DFT-PBE predicts that a (0001)-oriented film of FeCo$_{2}$ (~12 Å thick ({111} of the parent cubic lattice), outermost Co replaced by Pd) has a magnetic moment per atom of 1.51 μB/atom.

DFT (LDA) predicts that the (10-10) surface of hexagonal FeGe [P6/mmm] (14.3 Å film) has a magnetic moment per atom of 0.76 μB/atom.

PBE+U predicts that a two-dimensional crystal of MnBi$_{2}$Te$_{4}$ [No. 166] (1 ML) has a magnetic moment per atom of 0.71 μB/atom.

vdW-DF-cx predicts that the (001) surface of Co [Fm-3m] (8.7 Å film) has a magnetic moment per atom of 1.67 μB/atom.

DFT-PBEsol predicts that a (110)-oriented surface of TiWNi$_{2}$ [No. 123] (t$_{film}$ = 5.6 Å) has a magnetic moment per atom of 0.13 μB/atom.

WC predicts that Fe [No. 225] (remark: doubtful) has a magnetic moment per atom of 0.00 μB/atom. Measurements on Fe (Im-3m) find a saturation moment per atom of 2.219 μB (0 K).

DFT-PBEsol gives a (110)-oriented surface of L21 FeCo$_{2}$Ge (t$_{film}$ = 4.0 Å) a magnetic moment per atom of 1.26 μB/atom.

r2SCAN+D3(BJ) predicts that a two-dimensional crystal of O1-CoO$_{2}$ (3L) has a magnetic moment per atom of 0.33 μB/atom.

DFT-PBE predicts that RuFe$_{2}$Ni [No. 123] has a magnetic moment per atom of 1.68 μB/atom.

DFT-r2SCAN predicts that CoPtCu [No. 156] has a magnetic moment per atom of 0.72 μB/atom.

DFT-PBE gives a two-dimensional crystal of Re$_{2}$CrMoO$_{12}$ a magnetic moment per atom of 0.06 μB/atom.

DFT-r2SCAN predicts that RuFe$_{2}$Ni$_{3}$ [No. 123] has a magnetic moment per atom of 1.35 μB/atom.

DFT-r2SCAN predicts that Sc$_{5}$MnAl$_{2}$C$_{2}$ [No. 139] has a magnetic moment per atom of 0.35 μB/atom.

DFT-PBEsol gives Fe$_{6}$SnBi [No. 187] a magnetic moment per atom of 1.79 μB/atom.

DFT-r2SCAN gives RhCu [No. 187] (remark: doubtful) a magnetic moment per atom of 0.32 μB/atom.

DFT-PBEsol gives a (110)-oriented film of CoFe (approximately 10 Å thick, with Hf on the outermost Fe sites) a magnetic moment per atom of 1.31 μB/atom.